HISS run on N_O with an additional F near the a-SiO2/a-InGaZnO4 interface, model 2, 6.4 Å into the amorphous InGaZnO4 from interface 1 (remark: one site in one model; a metastable level in HSE06; includes a wider rearrangement of the stack; the same calculation in HSE06 missed its lab check) finished: thermodynamic charge-state transition energy (+2/+1) measured from the valence band top of amorphous InGaZnO4 = 1.34 eV